First-principles data

transition-state theory on r²SCAN+rVV10 predicts that the reaction Ru(EtCp)2 → Ru(EtCp)* + EtCp* (Ru(EtCp)2 = bis(ethylcyclopentadienyl)ruthenium) at a full inhibitor layer of 3-hexyne (bound by hexyne → C6H9* + ½ H2; 3.4 per nm²) on clean tungsten (110) surface (surface cell area 1.48 nm², p = 10 Pa) (remark: not checked against measurements; from a constrained structure, not a true saddle; its electronic state is in doubt; with estimated vibrations) has a log₁₀ of the Arrhenius prefactor for the surface reaction starting from the adsorbed state, in s⁻¹, at 250 °C of 12.6 and a lg(k/s⁻¹) for the reaction starting from the adsorbed state, 250 °C of -72.9.

transition-state theory on r²SCAN+rVV10 predicts that the reaction Hf(NMe2)4 → Hf(NMe2)3* + NMe2* (Hf(NMe2)4 = tetrakis(dimethylamido)hafnium) at a full inhibitor layer of 1-hexyne (bound by BuCCH → C6H9* + ½ H2; 6.3 per nm²), less one molecule per cell, on clean ruthenium (0001) surface (surface cell area 1.57 nm², p = 10 Pa) (remark: not checked against measurements; from a constrained structure, not a true saddle; with estimated vibrations) has a log₁₀ of the Arrhenius prefactor for the surface reaction starting from the adsorbed state, in s⁻¹, at 250 °C of 8.6 and a lg(k/s⁻¹) for the reaction starting from the adsorbed state, 250 °C of -46.6.

transition-state theory on r²SCAN+rVV10 gives the reaction O-H* + MoO2Cl2 → O-MoO2Cl* + HCl at a full inhibitor layer of butylphosphonic acid (bound by BuPO3H2 + OH* → PC4H10O3* + H2O; 0.7 per nm²) on methylated amorphous SiO2 (a model of SiOCH), with 2.8 Si-CH3 and 1.4 OH per nm² (1.45 nm² cell, gas at 10 Pa) (remark: not checked against measurements; an unconfirmed saddle; one patch of a glass that a learned potential made; the slab may have a lower form; with estimated vibrations) a log₁₀ of the Arrhenius prefactor for the surface reaction starting from the adsorbed state, in s⁻¹, at 400 °C of 13.2 and a lg(k/s⁻¹) for the reaction starting from the adsorbed state, 400 °C of 1.6.

transition-state theory on r²SCAN+rVV10 predicts that the reaction [C2H2N3]* + Hf(NMe2)4 → NMe2* + [C2H2N3]Hf(NMe2)3 (Hf(NMe2)4 = tetrakis(dimethylamido)hafnium) at a full inhibitor layer of 1,2,4-triazole (bound by triazole + NH2* → C2H2N3* + NH3; 3.4 per nm²) on amorphous Si₃N₄ surface with 4.3 NH₂ nm⁻² and 4.3 NH nm⁻² (surface cell area 1.16 nm², p = 10 Pa) (remark: not checked against measurements; its edge-sharing tetrahedra may be unusually reactive; one patch of a glass that a learned potential made; the slab has a lower form; with estimated vibrations) has a log₁₀ of the Arrhenius prefactor for the surface reaction starting from the adsorbed state, in s⁻¹, at 250 °C of 13.1 and a lg(k/s⁻¹) for the reaction starting from the adsorbed state, 250 °C of -4.1.